With r2SCAN-D4//ωB97X-D3(BJ), we obtain for the product complex of the gas-phase reaction HfCp2Cl2 + Si(OH)(NH2)3 → Hf(OSi(NH2)3)CpCl2 + CpH (singlet; second reactant: a molecular model of a silanol on nitride; surface modeled: silicon nitride) (remark: not checked against measurements) a ΔH_298 with respect to the isolated reactants of -55.1 kJ mol⁻¹.
With r2SCAN-D4//ωB97X-D3(BJ), we obtain for the reactant complex of the gas-phase protolysis SiH3N(CH3)2 + HCl → SiH3Cl + HN(CH3)2 (singlet) (remark: not checked against measurements) a ΔH_298 with respect to the isolated reactants of -41.3 kJ mol⁻¹.
Calculations on an intermediate of the gas-phase protolysis TiBr4 + N2H4 → Ti(NH2NH)Br3 + HBr (singlet, whose only reacting bonds are the old H-N and the new Ti-N) with r2SCAN-D4//ωB97X-D3(BJ) (remark: not checked against measurements) yield a ΔH_298 with respect to the isolated reactants of -16.7 kJ mol⁻¹.
Calculations on the product complex of the gas-phase abstraction Ru(CH2CHCHCH2)(PhEt) + OH → Ru(cyclo[C(CHCH3)CHCHCHCHCH])(CH2CHCHCH2) + H2O (doublet; PhEt: ethylbenzene) with r2SCAN-D4//ωB97X-D3(BJ) (remark: not checked against measurements) yield a ΔH_298 with respect to the isolated reactants of -148.1 kJ mol⁻¹.
Calculations on the reactant complex of the gas-phase reaction HfI4 + SiH3NHSiH3 → Hf(N(SiH3)2)I3 + HI (singlet; second reactant: a molecular model of an imide bridge; surface modeled: silicon nitride) with PW6B95-D3(BJ)//ωB97X-D3(BJ) (remark: not checked against measurements) yield a ΔH_298 with respect to the isolated reactants of -68.9 kJ mol⁻¹.
With PW6B95-D3(BJ)//ωB97X-D3(BJ), we obtain for the product complex of the gas-phase reaction CoCp(CO)2 + Si(CH3)(OSiH3)3 → Co(CH3)(CO)2 + Si(OSiH3)3(cyclo[CHCHCHCHCH]) (singlet; second reactant: a molecular model of a methyl; surface modeled: a low-k organosilicate) (remark: not checked against measurements) a ΔH_298 with respect to the isolated reactants of 148.7 kJ mol⁻¹.
With ωB97M-V//ωB97X-D3(BJ), we obtain for the product complex of the gas-phase reaction Hf(N(CH3)2)4 + Si(OH)(NH2)3 → Hf(OSi(NH2)3)(N(CH3)2)3 + HN(CH3)2 (singlet; second reactant: a molecular model of a silanol on nitride; surface modeled: silicon nitride) (remark: not checked against measurements) a ΔH_298 with respect to the isolated reactants of -177.3 kJ mol⁻¹.
Calculations on the product complex of the gas-phase reaction Ru(EtCp)(dmpd) + SiH(NH2)3 → RuH(dmpd) + Si(NH2)3(cyclo[C(CH2CH3)CHCHCHCH]) (singlet; second reactant: a molecular model of a hydride on nitride; surface modeled: silicon nitride; dmpd: 2,4-dimethylpentadienyl) with r2SCAN-D4//ωB97X-D3(BJ) (remark: not checked against measurements) yield a ΔH_298 with respect to the isolated reactants of 55.9 kJ mol⁻¹.
Calculations on the prereaction complex for the ligand exchange NbCl5(g) + SiH(CH3)3(g) → NbHCl4(g) + SiCl(CH3)3(g) (singlet) with PW6B95-D3(BJ)//ωB97X-D3(BJ) (remark: not checked against measurements) yield a ΔH_298 with respect to the isolated reactants of -46.6 kJ mol⁻¹.
Calculations on the product complex of the gas-phase protolysis Ir(EtCp)(chd) + CH3OH → Ir(CH3O)(chd) + EtCpH (singlet; EtCpH: 1-ethylcyclopentadiene, chd: 1,3-cyclohexadiene) with ωB97M-V//ωB97X-D3(BJ) (remark: not checked against measurements) yield a ΔH_298 with respect to the isolated reactants of 90.6 kJ mol⁻¹.
With PW6B95-D3(BJ)//ωB97X-D3(BJ), we obtain for the prereaction complex for the ligand exchange Ta(CH3)3Cl2(g) + AlH3(g) → TaH(CH3)3Cl(g) + AlH2Cl(g) (singlet) (remark: not checked against measurements) a ΔH_298 with respect to the isolated reactants of -77.4 kJ mol⁻¹.
With PBE0-D3(BJ)//ωB97X-D3(BJ), we obtain for the reactant complex (RC) of the silylation AlCl3(g) + Si2H6(g) → Al(SiH3)Cl2(g) + SiH3Cl(g) (singlet) (remark: not checked against measurements) a ΔH_298 with respect to the isolated reactants of -35.8 kJ mol⁻¹.